Calculated properties

| Crystal | Space group | Case | observed | Theory | Remark | Result |
|---|---|---|---|---|---|---|
| BaEuZn4Si3Ge | Cm, monoclinic | periodic 2/2 multilayer | - | r2SCAN | - | average volume per atom 20 Å3/atom |
| ordered In0.25Al0.5Ga0.25As0.25P0.25Sb0.5 | P1, triclinic | periodic 2/2 multilayer | - | PET-OMat-S (machine-learned potential) | - | formation enthalpy -0.3 eV/atom |
| Ba4GeP | P4/mmm, tetragonal | - | - | PBEsol | - | formation enthalpy -0.7 eV/atom |
| IrRhGe2 | Pmc21 | 1 + 1 superlattice | - | vdW-DF-C09 | - | density of states N(E) averaged over approximately E_F ± 0.4 eV 0.492 states/eV per atom |
| HfNbCS | P-6m2, hexagonal | - | - | WC | - | density of states N(E) averaged over approximately E_F ± 0.4 eV 0.346 states/eV per atom |
| ordered InSb0.5As0.5 | P4/nmm, tetragonal | periodic 2/2 multilayer | - | MACE-MPA-0 (machine-learned potential) | - | bulk modulus B_0 52 GPa |
| intermetallic Li2YAg | F-43m, cubic | - | - | PET-OMAD-S (machine-learned potential) | - | ν (Hill average) 0.435; longitudinal wave speed c_L in a polycrystal 3.297 km s⁻¹; polycrystalline shear wave velocity 1.118 km s⁻¹; Debye temperature from elastic constants 138.9 K |
| Fe3CuSb4Te4 | Pm | - | - | r2SCAN | not the ground state | nearest-neighbor distance averaged over Sb atoms 2.556 Å |
| intermetallic PdAg2Au2 | Pmmm, orthorhombic | periodic 1/1 multilayer | - | PBEsol | - | calculated bandgap 0.0 eV |
| RbBrCl2 | R-3m | - | RbBrCl2 (phase not stated): formation enthalpy = -1.26 eV/atom (298 K) | PBEsol | - | formation enthalpy -1.2 eV/atom |
| Ti3Ge | Pm-3n | - | - | HSE06 | doubtful: it includes the strain energy of another functional's geometry | formation enthalpy -0.4 eV/atom |
| Li4SiGeTe6 | Pmm2 | 1 + 1 superlattice | - | PBEsol | - | formation enthalpy -0.5 eV/atom |